Computed values

According to HSE06 hybrid DFT, the Co_Al defect in wurtzite aluminum nitride (charge +1, spin 5/2, about C3v symmetry, nucleus: N with 4 Al at 1.89 Å, 4.74 Å from the atom with the most spin, mean of 9 alike) has a smallest-magnitude principal value of the ¹⁴N hyperfine tensor of 0.08 MHz, an intermediate-magnitude principal value of the ¹⁴N hyperfine tensor of 0.08 MHz, a largest-magnitude principal value of the ¹⁴N hyperfine tensor of 0.68 MHz and a core-polarization contribution to the ¹⁴N isotropic hyperfine coupling constant of -0.14 MHz.

According to HSE06 hybrid DFT, Ag on Si's site in β-Si3N4 [P63/m] (charge 0, spin 3/2, about Cs symmetry, nucleus: N with 2 Si at 1.71 Å and 1 Ag at 2.05 Å, 3.07 Å from the atom with the most spin) has a smallest-magnitude principal value of the ¹⁴N hyperfine tensor of 7.29 MHz, an intermediate-magnitude principal value of the ¹⁴N hyperfine tensor of 11.6 MHz, a largest-magnitude principal value of the ¹⁴N hyperfine tensor of 28.2 MHz and a core-polarization contribution to the ¹⁴N isotropic hyperfine coupling constant of -8.19 MHz.

At the HSE06 hybrid DFT level, La_Zr-N_O in ordered Hf0.5Zr0.5O2 [No. 7] (polar orthorhombic phase, Hf and Zr in alternate (001) planes, charge +1, spin 1/2, on the O site with 2 Hf and 2 Zr at a mean 2.19 Å, about C1 symmetry, nucleus: N with 1 O at 1.35 Å, 1 Hf at 2.14 Å, 1 Zr at 2.17 Å and 1 La at 2.67 Å, part of the defect and with the most spin) shows a smallest-magnitude principal value of the ¹⁴N hyperfine tensor of -9.41 MHz, an intermediate-magnitude principal value of the ¹⁴N hyperfine tensor of -11.9 MHz, a largest-magnitude principal value of the ¹⁴N hyperfine tensor of 96.1 MHz and a core-polarization contribution to the ¹⁴N isotropic hyperfine coupling constant of -35.5 MHz.

According to HSE06 hybrid DFT, the B_N defect in zinc-blende boron nitride (charge 0, spin 1, about Cs symmetry, nucleus: N with 4 B at 1.56 to 1.57 Å, 2.53 Å from the atom with the most spin, mean of 2 alike) (remark: the ground state is unsure) has a smallest-magnitude principal value of the ¹⁴N hyperfine tensor of 3.29 MHz, an intermediate-magnitude principal value of the ¹⁴N hyperfine tensor of 3.56 MHz, a largest-magnitude principal value of the ¹⁴N hyperfine tensor of 7.88 MHz and a core-polarization contribution to the ¹⁴N isotropic hyperfine coupling constant of -1.32 MHz.